Computed values

We ran r2SCAN on a Ga atom (bonded to 4 O; 3.53 Å from the defect) at an O vacancy (charge 0; the missing O was bonded to 2 In and 1 Ga; nearest metals Ga at 1.8 Å, In at 1.8 Å, In at 2.7 Å, Ga at 2.9 Å and Zn at 3.3 Å) in low-density amorphous InGaZnO4 (5.53 g/cm³) (remark: such values missed their lab check; a learned potential made the glass) and found that its ⁷¹Ga quadrupole coupling constant (C_Q) is 22.0 MHz and its η_Q is 0.45.